With r²SCAN, we obtain for a (110)-oriented surface of monoclinic ReNb$_{7}$Ta$_{7}$IrO$_{40}$ [Cm] (remark: may be polar) a surface energy of 1.03 J/m².